Simulation summary

Compound; Symmetry; Theory; Nearest neighbours (Al–S) [Å]; Nearest neighbours (Al–Se) [Å]; Nearest neighbours (Au–S) [Å]
Al2Au2SSe3; C2; r2SCAN meta-GGA; 2.35; 2.35; 2.38